Randomly placed Ga atoms on Si sites in nickel monosilicide (Pnma) (12.0 per 100 lattice sites, or 24% of the Si sites, atoms at rest, averaged over directions) was studied in PBEsol + Kubo-Greenwood (remark: the extrapolation to zero broadening is over 20% unsure; a cell changed shape, which a film might not allow), where its residual electrical resistivity equals 12.4 μΩ-cm and its concentration-normalised residual resistivity of the defects equals 1.0 μΩ cm per % of sites. Randomly placed Hf atoms on Rh sites in metallic rhodium (Fm-3m) (12.0 per 100 lattice sites, atoms at rest, averaged over directions) was studied in LDA + Kubo-Greenwood on PBEsol geometries, where its residual electrical resistivity equals 38.1 μΩ-cm and its concentration-normalised residual resistivity of the defects equals 3.2 μΩ cm per % of sites. Within r2SCAN + Kubo-Greenwood on PBEsol geometries, randomly placed V atoms on W sites in wolfram (Im-3m) (25.0 per 100 lattice sites, atoms at rest, averaged over directions) (remark: the extrapolation to zero broadening is over 20% unsure; spin-orbit coupling, which is left out, would probably raise it) is found to have a residual electrical resistivity of 4.2 μΩ-cm and a concentration-normalised residual resistivity of the defects of 0.17 μΩ cm per % of sites.